Calculated properties

At the r2SCAN+rVV10 level, a single Al adatom on monolayer WS2 shows a nearest S neighbor distance in the transition-state geometry of the most favorable hop of 2.61 Å, an adatom height at the transition state of the easiest hop, relative to the clean surface's outermost atom of 2.09 Å, a q_Bader(TS), lowest-barrier hop of 0.74 e and an abs(ms) of the adatom from Hirshfeld partitioning, saddle point of the lowest-barrier hop of 0.26 μB.

At the r2SCAN+rVV10 level, a single Ir adatom on monolayer MoS2 under 1.5% of biaxial tension shows a nearest S neighbor distance in the transition-state geometry of the most favorable hop of 2.18 Å, an adatom height at the transition state of the easiest hop, relative to the clean surface's outermost atom of 1.04 Å, a q_Bader(TS), lowest-barrier hop of 0.20 e and an abs(ms) of the adatom from Hirshfeld partitioning, saddle point of the lowest-barrier hop of 0.55 μB.

At the r2SCAN+rVV10 level, an adsorbed C monomer on ML 1T-HfS2 shows a nearest S neighbor distance in the transition-state geometry of the most favorable hop of 1.74 Å, an adatom height at the transition state of the easiest hop, relative to the clean surface's outermost atom of 1.68 Å, a q_Bader(TS), lowest-barrier hop of -0.18 e and an abs(ms) of the adatom from Hirshfeld partitioning, saddle point of the lowest-barrier hop of 1.22 μB.